{"compound": "L10 ZnPt", "system": "(001) in-plane biaxial strain of -3.6%", "method": "PBEsol", "calculated bandgap energy [eV]": 0.00}
{"compound": "NiCoW2", "space_group": "Pmmm, #47", "method": "PET-OMat-S (machine-learned potential)", "bulk elastic modulus [GPa]": 253}
{"compound": "Sn3Ge2Pb", "space_group": "P3m1, #156", "method": "PBEsol", "mean density of states in a window of roughly ±0.2 eV centred on EF [states/eV per atom]": 0.195}
{"compound": "PNbSe4", "space_group": "Cmmm, #65", "method": "PBE", "enthalpy of formation [eV atom⁻¹]": -0.18}
{"compound": "MoWS4", "space_group": "R3m, #160", "system": "(0001) in-plane biaxial strain of +1.2%", "method": "MACE-MPA-0+D3(BJ) (machine-learned potential)", "total energy per atom referenced to zero strain [meV per atom]": 5.256, "average of the two in-plane principal stresses (tension taken as positive) [GPa]": 3.890}
{"compound": "Al2NP", "space_group": "P3m1, #156", "system": "fixed Ga2NP cell", "method": "PBE", "bulk elastic modulus [GPa]": 88}
{"compound": "Hf3ZrSe8", "system": "sheet", "method": "PBE", "lattice constant a [Å]": 7.555, "mean nearest-neighbour distance [Å]": 2.686, "thickness between the outermost atoms [Å]": 3.152, "smallest first-neighbour distance of hafnium [Å]": 2.684, "distance from hafnium to the furthest atom in its first coordination sphere [Å]": 2.688}
{"compound": "CuCoNb", "space_group": "Imma, #74", "system": "+2.4% [001] uniaxial strain", "method": "PBEsol", "lattice constant a [Å]": 4.617, "lattice constant b [Å]": 4.821, "lattice parameter c [Å]": 6.917, "D_calc [g cm⁻³]": 9.292, "mean nearest-neighbour distance [Å]": 2.485, "smallest first-neighbour distance of copper [Å]": 2.309}